Calculated properties

Within GGA-PBE, FeI3O9 (P63) (+2.4% uniaxial strain along [0001]) (remark: not the ground state; doubtful) is found to have a net spin moment of 0.38 μB/atom.
Ba2LaIrO6 (Fm-3m) was studied in LAK, where its density of states within about 0.2 eV of the Fermi energy equals 0.359 states/eV per atom, its spin polarization near the Fermi level equals -100 % and its maximum spin magnetic moment on a single atom equals 1.262 μB.
AuCu3Sn4 (Pmma) was studied in PET-OMat-S (machine-learned potential), where its mean atomic volume equals 20.7 Å³ per atom.
ordered Pt2Ge0.5Si0.5 (C2/m) was studied in MACE-MPA-0 (machine-learned potential), where its K0 equals 158 GPa.